Simulation summary

Compound; Symmetry; System; Method; Remark; Result
gaseous HfCl(NH2)2; -; name: diamidochlorohafnium; ωB97M-V without VV10//ωB97X-D3(BJ); -; dipole moment 2.91 D
elementary step cyclo[CH(O)CH2CHCHCHCH2CH2CH]* → cyclo[CH(O)CH2CHCHCHCHCH2CH]* + H* on the Cu(111) surface; -; -; r²SCAN+rVV10//rev-vdW-DF2; not checked against measurements; reaction energy (each species adsorbed separately) 0.03 eV
the gas-phase reaction SiEt3 → SiEt2 + Et; -; -; r²SCAN-D4//PBE0-D3(BJ); -; bond dissociation enthalpy at 298 K 255.3 kJ/mol
GeAsSe; Pnna; interstitial N; HSE06 hybrid DFT; this charge state isn't settled; "distance from the N atom to its nearest neighbour, As (charge +3) 1.78 Å; distance from the N atom to its nearest neighbour, As (charge +2) 1.84 Å"
Si(OEt)4 adsorbed on β-Si3N4(0001) with 6.0 NH2 and 6.0 NH per nm²; -; coverage 0.67 per nm², intact; r²SCAN+rVV10; -; "deformation energy of the surface 0.02 eV; deformation energy of the adsorbate 0.05 eV; interaction energy of the deformed adsorbate and surface -0.90 eV; nonlocal dispersion term of the adsorption energy -0.51 eV"
isolated system of one neutral krypton atom and one neutral antimony atom; -; zero of energy at infinitely separated atoms, lowest electronic state obtained; scalar-relativistic LDA; not checked against measurements; "interaction energy (3.5 Å apart) -0.034 eV; interaction energy (3.75 Å apart) -0.053 eV"
Si-terminated C54-TiSi2(111) with one Ti atom 4.7 Å below the surface replaced by Hf; -; indexed with a < b < c; r²SCAN+rVV10 on rescaled rev-vdW-DF2 geometries; "the same calculation in rev-vdW-DF2 missed its lab check on pure metals; the clean surface is partly reconstructed"; substitution energy (Hf taken from solid Hf, Ti returned to solid Ti) 0.36 eV
H-H bond scission in adsorbed H2 to give 2 H* on Ir(111) precovered by 23.3 B nm⁻²; -; supercell area of 1.03 nm²; RPBE//rev-vdW-DF2; "the search may have missed a lower arrangement of the layer; the clean surface's value is doubtful"; energy of the transition state less that on the clean surface, both relative to the gas 0.17 eV
amorphous Ga2O3; -; "Ga atom (with a share of the trapped electrons; neighbours O at 1.87, 1.91 and 1.95 Å; nearest metal Ga at 2.52 Å; 1.26 Å from the defect) at an O vacancy (charge 0; the missing O was bonded to 3 Ga; nearest metals Ga at 1.3 Å, Ga at 1.7 Å, Ga at 2.4 Å, Ga at 3.3 Å and Ga at 3.7 Å)"; HSE06 ΔSCF on r²SCAN geometries; "not checked against measurements; a learned potential made the glass"; core-level Ga 2p binding-energy shift (relative to its element's mean in the defect-free film) -0.28 eV
H interstitial near the amorphous HfO2/amorphous InGaZn4O7 interface; -; site in a-HfO2 at 2.7 Å from interface no. 1, bound to 1 O in the +1 state and to 1 Ga plus 1 Zn in the -1 state; HSE06 hybrid DFT; "one site in one model; its depth differs with its charge"; "net spin moment (charge state -1) 0.00 μB; length of the H atom's shortest bond, to Zn (charge state -1) 1.646 Å; intrinsic atomic orbital (IAO) charge of the H atom (charge state -1) -0.39 e"
Al(CH3)F* → Al(CH3)* + F* on Al/Rh-terminated RhAl(110); -; -; RPBE//rev-vdW-DF2; this method puts whole depositions too far uphill; reaction energy (each species adsorbed separately) 0.59 eV
symmetric Σ9 (221)[1-10] tilt boundary with Si-for-Ru substitution in RuAl (CsCl prototype); -; segregant areal density 3.75 nm^-2; r2SCAN meta-GGA; -; "shortest Si-Ru distance 2.35 Å; shortest Si-Al distance 2.45 Å; Bader charge of the Si solute -0.31 e; expansion normal to the boundary, relative to the clean one 0.08 Å"